* first transition state in the aqueous oxidation of the Si-C bond of Si(OH)F2-CH3 (a cluster model of a low-k organosilicate) by H2O2, 3 further explicit waters, etchant at 1 mol/L, multistep oxidation; at this point: Si-O forms and H transfer: B3LYP-D4/C-PCM Si–C distance to the leaving group 1.857 Å, modulus of the imaginary frequency ω$_{i}$ 479 cm-1, r(Si–O, forming) 1.952 Å, ∠(incoming group···central atom–leaving group) 87 deg
* intermediate in the aqueous cleavage of the Si-C bond of Si(OH)3-CH3 (a cluster model of a low-k organosilicate) by F⁻, 4 further explicit waters, etchant at 1 mol/L, associative path; at this point: adduct: B3LYP-D4/C-PCM Si–C distance to the leaving group 1.875 Å, interatomic distance between Si and F in the new bond 1.860 Å, entering group–reaction centre–leaving group bond angle 89 deg
* transition state of the gas-phase ligand exchange Ni(CH2CHCH2)Cp + SiCl(CH3)3 → NiCpCl + Si(CH2CHCH2)(CH3)3, via the spin-triplet route: ωB97X-D3(BJ) length of the developing silicon–carbon bond 2.58 Å, Mayer bond index for the forming Si-C bond 0.32
* transition state of the gas-phase ligand exchange Pt(CH3)2(cod) + SiH(CH3)3 → PtH(CH3)(cod) + Si(CH3)4, singlet path, step 1 of 2; cod: 1,5-cyclooctadiene: ωB97X-D3(BJ) Si–C distance (bond formed in the reaction) 3.34 Å, Si-C Mayer bond order (bond formed by the reaction) 0.02
* third transition state in the aqueous cleavage of the Si-C bond of SiF3-C≡CH (a cluster model of a low-k film, as made or after a plasma) by OH⁻, 3 further explicit waters, etchant at 1 mol/L, associative path; at this point: 2 H transfers: B3LYP-D4/C-PCM Si–C distance to the leaving group 3.763 Å, modulus of the imaginary frequency ω$_{i}$ 389 cm-1